Sr3CaMnTi3O12 in Pma2 / r2SCAN+U / n-type DOS effective mass: 1.2 m₀ / effective density of states in the conduction band at 300 K: 3.2e+19 per cm³ / energy separation to the next conduction band of the same spin: 0.00 eV / effective mass of holes: 1.9 m₀ / DOS effective mass m*_DOS (holes): 4.7 m₀ / VB effective density of states at 300 K: 2.6e+20 per cm³